Formula  Space group  System  Method  Remark  Result
TaSi<sub>2</sub> (tantalum disilicide)  #180  Cl at a vacancy trap on the Ta sublattice  RPBE on rescaled r2SCAN geometries  not checked against measurements  log10 of the vacancies per host atom needed to trap half of the Cl (100 °C) -53.8; log10 of the vacancies per host atom needed to trap half of the Cl (400 °C) -30.1; log10 of the vacancies per host atom needed to trap half of the Cl (800 °C) -19.1
aqueous [Ba(C4H4O6)(H2O)6]  -  distorted tricapped trigonal prismatic, singlet, ligand bound by 2 alcohol OH and 1 carboxyl O, protonated at coordinated alcohol O ×2; ligand, in any protonation state: L-tartrate  ωB97M-V/SMD//B3LYP-D4 with no outer waters  -  Wiberg bond order from Ba to the ligand's carboxyl O 0.05; Wiberg bond order from Ba to the ligand's alcohol OH 0.03; lowest Wiberg bond order from Ba to water 0.03; highest Wiberg bond order from Ba to water 0.04